Simulation summary

When bcc Nb is calculated with GGA-PBEsol, the a-axis length is 3.269 Å, the theoretical density is 8.834 g/cc and the mean nearest-neighbour distance is 2.831 Å. Experimentally, Nb (Im-3m) has a = 3.3 Å (293 K, X-ray diffraction) and a density of 8.57 g/cm³ (bc cubic, 293 K).

We ran PBE+U on Ba₂Eu₃Si₇ in P6̄2m and found that its a-axis length is 9.341 Å and its unit-cell edge length c is 4.116 Å.

When PrAlSn in I4₁md ((001) plane strained biaxially by +3%) is calculated with GGA-PBE, the a-axis length is 4.594 Å, the unit-cell edge length c is 15.69 Å, the theoretical density is 5.750 g/cc, the mean nearest-neighbour distance is 2.902 Å, the min. Al–1NN distance is 2.613 Å and the largest Al–ligand distance in the first coordination shell is 2.643 Å.

We ran GGA-PBEsol on Co₃Pd₄Ni₃ in Cm (uniaxially strained by -0.8% along [100]) and found that its a-axis length is 15.69 Å, its lattice constant b is 2.626 Å, its unit-cell edge length c is 6.123 Å, its theoretical density is 10.56 g/cc, its mean nearest-neighbour distance is 2.481 Å and its min. Ni–1NN distance is 2.395 Å.